Al3Sc (space group Pm-3m), vacancy-mediated migration of W, on Al's site, paired with a vacancy of Al by optB86b-vdW on r2SCAN geometries (remark: not checked against measurements; activation energies built on it missed their lab check) → barrier to long-range 3D migration 2.13 eV, highest transition-state energy among the impurity hops, referenced to the ground-state impurity–vacancy complex 2.13 eV
diffusion of the pair of substitutional As and a vacancy on Si sites in bulk diamond-cubic Si, charge 0 by DFT-PBEsol (remark: not checked against measurements) → migration barrier E_m 0.97 eV
Ru (space group P6_3/mmc), vacancy-mediated migration of Ti, on Ru's site, paired with a vacancy of Ru by DFT-r2SCAN (remark: not checked against measurements) → barrier to long-range 3D migration 2.28 eV, highest transition-state energy among the impurity hops, referenced to the ground-state impurity–vacancy complex 0.70 eV, impurity–vacancy binding energy (positive if attractive) 0.08 eV
TaSi2 (space group P6_222), vacancy-mediated migration of Cu, on Ta's site, paired with a vacancy of Ta by RPBE on r2SCAN geometries (remark: not checked against measurements; an upper bound; activation energies built on it missed their lab check) → barrier to long-range 3D migration 5.09 eV, highest transition-state energy among the impurity hops, referenced to the ground-state impurity–vacancy complex 1.71 eV
Zr adatom on the Al/Zr-terminated (100) surface of Cu3Au-type Al3Zr, ideal cut, lowest-energy termination by RPBE (remark: the same calculation in r2SCAN missed its lab check on pure metals' adatoms; no saddle was resolved above the path's highest minimum; the saddle point is unconfirmed; uses lower magnetic states in which it wasn't relaxed) → E_m 0.63 eV, diffusion activation energy Q = E_f + E_m, stoichiometric crystal at 300 °C 3.22 eV
zinc-blende GaP (space group F-43m), Si migration by the interstitial mechanism, path: the lowest for long-range travel, charge 0 by DFT-r2SCAN (remark: not checked against measurements) → diffusion barrier 0.90 eV
Ti2N (space group P4_2/mnm), diffusion of interstitial Li by optB86b-vdW on r2SCAN geometries (remark: not checked against measurements; too small to resolve in some methods) → activation energy for migration in the [001] direction 0.02 eV, barrier to long-range 3D migration 1.17 eV
HfSi2 (space group Cmcm), V_HfV_Si by RPBE (remark: the same calculation in r2SCAN missed its lab check on diffusion in compounds; a lower path may exist) → energy barrier for migration in the a direction, E_m 2.16 eV, activation energy for diffusion along a (formation + migration), stoichiometric crystal at 300 °C 3.63 eV, activation energy for migration along [001] 2.00 eV, defect formation energy plus migration barrier along the c axis, stoichiometric crystal at 300 °C 3.47 eV
Ni vacancy on Ni/Si-terminated δ-Ni2Si(001), ideal cut, lowest-energy termination by DFT-PBEsol (remark: the same calculation in r2SCAN missed its lab check on pure metals' adatoms; a lower form of the defect may exist; this ideal face wouldn't be stable in equilibrium) → migration energy barrier in the [010] direction 0.86 eV, Q_∥ (E_f + E_m) for diffusion parallel to [010], stoichiometric crystal at 300 °C 1.32 eV
diffusion of the Ru self-interstitial along the Σ7 (321)[-111] symmetric tilt grain boundary in CsCl-type RuAl by DFT-r2SCAN (remark: not checked against measurements; may depend on the cell's width) → energy barrier to migration along [1-45] 1.49 eV, lowest-direction migration energy relative to bulk 0.34 eV, migration barrier in the easiest direction minus the bulk's, plus the segregation energy -2.91 eV
TaC (space group Fm-3m), Al migration by the vacancy mechanism, on C's site, paired with a vacancy of C by HSE06 on r2SCAN geometries (remark: not checked against measurements; a hybrid on so coarse a k-mesh is unreliable in a metal; activation energies built on it missed their lab check) → barrier to long-range 3D migration 2.23 eV
Mo2N (space group I4_1/amd), vacancy-mediated migration of Mn, on Mo's site, paired with a vacancy of Mo by optB86b-vdW on r2SCAN geometries (remark: not checked against measurements; the host's order may not be its lowest; the perfect host can distort, which makes this less sure; a lower path may be missing; activation energies built on it missed their lab check) → activation energy for migration in the [100] direction 2.37 eV, upper bound on the 3D migration barrier 2.57 eV, highest transition-state energy among the impurity hops, referenced to the ground-state impurity–vacancy complex 0.72 eV
diffusion of the interstitial H in bulk C11b WSi2 by DFT-PBEsol (remark: not checked against measurements) → migration barrier E_m 0.37 eV
diffusion of the interstitial Cu along the Σ13 (510)[001] symmetric tilt grain boundary in rock-salt TiN by DFT-r2SCAN (remark: not checked against measurements) → energy barrier to migration along [001] 0.58 eV
the Si adatom on Hf/Si-terminated FeB-type HfSi(001), ideal cut, lowest-energy termination by DFT-PBEsol (remark: the same calculation in r2SCAN missed its lab check on pure metals' adatoms; this ideal face wouldn't be stable in equilibrium) → migration energy barrier in the [010] direction 1.26 eV
lone aluminum atom adsorbed on the (111) plane of its own fcc crystal (Al), ideal cut by DFT-PBEsol (remark: the same calculation in r2SCAN missed its lab check) → E_m 0.04 eV, activation energy of diffusion, formation plus migration 1.02 eV
Al8Mo3 (space group C2/m), interstitial Al, cell with β = 101° by DFT-r2SCAN (remark: this method missed its lab check on diffusion in compounds; the path runs obliquely to this direction) → activation energy for migration along [001] 1.25 eV, defect formation energy plus migration barrier along the c axis, stoichiometric crystal at 300 °C 5.32 eV
diffusion of the Ni self-interstitial along the (110) twin boundary in MnP-type NiSi by DFT-PBEsol (remark: not checked against measurements) → energy barrier to migration along [001] 1.27 eV
cassiterite (SnO2), diffusion of interstitial In, path: the lowest for long-range travel along one line, charge +3 by DFT-PBEsol (remark: not checked against measurements) → diffusion barrier 0.34 eV
Hf2Si (space group I4/mcm), Hf–vacancy pair on the Si sublattice by DFT-r2SCAN (remark: this method missed its lab check on diffusion in compounds) → activation energy for migration along [001] 2.58 eV, defect formation energy plus migration barrier along the c axis, stoichiometric crystal at 300 °C 8.32 eV, c-direction migration barrier E_m (reference: lowest metastable intermediate on the path) 1.73 eV
HfO2 (space group Pca21), Pd migration by the interstitial mechanism, path: the lowest for long-range travel along one line, charge +2 by DFT-HSE06 (remark: not checked against measurements) → diffusion barrier 2.22 eV
Zr2Si (space group I4/mcm), interstitial Si by DFT-r2SCAN (remark: this method missed its lab check on diffusion in compounds; a lower path may exist) → basal-plane migration energy 1.38 eV, activation energy for diffusion in the basal plane (formation + migration), stoichiometric crystal at 300 °C 5.33 eV, diffusion barrier within the basal plane with the lowest metastable state along the pathway as the energy zero 1.28 eV
HfZrO4 (space group Pc), diffusion of interstitial Pd, an ordered alloy, path: the lowest for long-range travel along one line, charge 0 by DFT-HSE06 (remark: not checked against measurements) → diffusion barrier 0.91 eV
4H-SiC, vacancy-assisted diffusion of substitutional Te on Si sites, path: the lowest for long-range travel within one plane, charge -2 by DFT-r2SCAN (remark: not checked against measurements) → diffusion barrier 4.33 eV, activation volume for migration (positive when the barrier increases with pressure) 5.4 Å^3, biaxial strain sensitivity of the activation energy for migration, (001) plane, tension positive -209 meV/%, minimum strain derivative of the migration barrier over orientations, uniaxial stress along [100] (tensile strain positive) -137 meV/%, highest change in migration barrier per unit tensile strain over all orientations, uniaxial stress along [100] -10 meV/%
RhAl (space group Pm-3m), Rh-Al divacancy by DFT-r2SCAN (remark: this method missed its lab check on diffusion in compounds) → diffusion barrier 2.08 eV, activation energy for diffusion (formation + migration), stoichiometric crystal at 300 °C 3.98 eV, migration barrier E_m (reference: lowest metastable intermediate on the minimum-energy path) 1.90 eV
adsorbed Si atom on the Si termination of C54 TiSi2(111), top atoms shifted to the lowest form found in the cut's own cell, with a the shortest axis and c the longest by DFT-PBEsol (remark: the same calculation in r2SCAN missed its lab check on pure metals' adatoms; a lower path may exist; the path runs obliquely to this direction) → migration energy barrier in the [-110] direction 0.76 eV, Q_∥ (E_f + E_m) for diffusion parallel to [-110], stoichiometric crystal at 300 °C 1.29 eV, activation energy for migration across [-110] 0.98 eV, E_f + E_m, diffusion ⊥ [-110], stoichiometric, 300 °C 1.52 eV
diffusion of the Al self-interstitial along the metastable form of the coincidence interface of NiAl(110) with N-terminated wurtzite AlN(000-1), matched at 8:11 surface cells, rotated by 12.4°, AlN strained by 3.7% and -2.7% by RPBE (remark: the same calculation in r2SCAN missed its lab check; an idealized interface; the defect's lowest form includes an antisite, and might come apart; a path might leave an antisite behind; may depend on the cell's width; the clean interface may be only metastable) → energy barrier to migration along [001] 2.75 eV, lowest-direction migration energy relative to bulk 1.13 eV, migration barrier in the easiest direction minus the bulk's, plus the segregation energy -3.95 eV
alpha-Al2O3 (space group R-3c), diffusion of interstitial S, path: the lowest for long-range travel, charge +2 by DFT-HSE06 (remark: not checked against measurements) → diffusion barrier 2.20 eV
VN (space group P-6m2), diffusion of interstitial Al by DFT-r2SCAN (remark: not checked against measurements) → barrier to long-range 3D migration 2.38 eV, formation energy of the highest transition state for Al migration, referenced to bulk Al 10.87 eV
W2C (space group P-31m), vacancy-mediated migration of Ru, on W's site, paired with a vacancy of W by RPBE on r2SCAN geometries (remark: not checked against measurements; activation energies built on it missed their lab check) → activation energy for migration in the [001] direction 2.94 eV, upper bound on the 3D migration barrier 3.11 eV, highest transition-state energy among the impurity hops, referenced to the ground-state impurity–vacancy complex 2.33 eV
diffusion of the Mo self-interstitial along the coincidence interface of tetragonal MoSi2(110) with N-terminated WC-type TaN(0001), matched at 4:9 surface cells, rotated by 0.1°, TaN strained by 2.8% and 2.5% by RPBE (remark: the same calculation in r2SCAN missed its lab check; an idealized interface; not relaxed in its magnetic state) → energy barrier to migration along [-111] 2.33 eV, in-plane hopping barrier perpendicular to [-111] 2.33 eV, lowest-direction migration energy relative to bulk 1.07 eV, migration barrier in the easiest direction minus the bulk's, plus the segregation energy -6.81 eV
Ta4N3 (space group I4/mmm), Al migration by the interstitial mechanism, an ordered alloy by DFT-r2SCAN (remark: not checked against measurements) → E_m in the (001) plane 2.83 eV, upper bound on the 3D migration barrier 4.06 eV, formation energy of the highest transition state for Al migration, referenced to bulk Al 8.87 eV